First-principles data

reaction Cu(hfac)(cod)* → Cu(cod)* + hfac* on Al-terminated θ-CuAl2(001) precovered with 1.6 CH3CH(CH2)CH3 per nm², 1.83 nm² cell, cod: 1,5-cyclooctadiene, hfac: hexafluoroacetylacetonate
functional: RPBE//rev-vdW-DF2
remark: the layer has a lower arrangement that the search missed; the layer rearranges into a lower form than its reference; no saddle was found on the path; the top lies below the separated reactants or products
barrier along the proposed path, relative to the gas-phase reactant: -0.31 eV

HCOOH* → COOH* + H* on Cp-precovered Ru(10-15) (1.8 Cp/nm²), simulation cell of 1.69 nm² in the surface plane
functional: optB88-vdW//rev-vdW-DF2
remark: the same calculation in rev-vdW-DF2 missed its lab check on clean surfaces' barriers; any barrier to entering the layer is left out; no saddle, as the path falls straight to the products
barrier along the proposed path, relative to the gas-phase reactant: -1.15 eV

splitting of surface-bound SiH2Cl2 into adsorbed SiHCl2 and one hydrogen adatom on the silicon-terminated (10-12) face of NbSi2 precovered with 9.1 chlorine atoms per square nanometer, simulation cell of 1.53 nm² in the surface plane
functional: r2SCAN+rVV10//rev-vdW-DF2
remark: the same calculation in rev-vdW-DF2 missed its lab check on clean surfaces' barriers; the layer has a lower arrangement that the search missed; the surface itself rearranges; counts from the reactant's rearranged layer; the top may be too high, as its layer is in a higher form than the reactant's; the search may have missed a lower arrangement of the layer; may include a further rebuilding of the surface; the barrier may be far too high, as the top wasn't joined to the reactant; any barrier to entering the layer is left out; no saddle, as the path falls straight to the products
barrier along the proposed path, relative to the gas-phase reactant: 1.21 eV

reaction Co(tmeda)Cl2* → Co(tmeda)Cl* + Cl* on Si-terminated CoSi2(111) precovered with 6.1 I per nm², 1.49 nm² cell, tmeda: tetramethylethylenediamine
functional: optB88-vdW//rev-vdW-DF2
remark: the same calculation in rev-vdW-DF2 missed its lab check on clean surfaces' barriers; the layer rearranges into a higher form than its reference, and a lower one may exist; the search may have missed a lower arrangement of the layer; any barrier to entering the layer is left out; no saddle, and the path may rise further
barrier along the proposed path, relative to the gas-phase reactant: 0.30 eV

the reaction Mo(C6H6)2* → Mo(C6H6)* + C6H6* on Mo(321) precovered with 10.8 H per nm², 1.67 nm² cell
functional: r2SCAN+rVV10//rev-vdW-DF2
remark: the same calculation in rev-vdW-DF2 missed its lab check on clean surfaces' barriers; no saddle, and the path may rise further
barrier along the proposed path, relative to the gas-phase reactant: -3.37 eV

decomposition of SiH3N(CH3)2* to SiH2N(CH3)2* + H* over silicon-terminated tetragonal MoSi2(112) with preadsorbed molybdenum (19.4 atoms/nm²), simulation cell of 1.24 nm² in the surface plane
functional: r2SCAN+rVV10//rev-vdW-DF2
remark: the same calculation in rev-vdW-DF2 missed its lab check on clean surfaces' barriers; the surface itself rearranges; the layer rearranges into a lower form than its reference; the barrier may be far too high, as the top wasn't joined to the reactant; no saddle, as the path falls straight to the products; further bonds break past the saddle
barrier along the proposed path, relative to the gas-phase reactant: -3.67 eV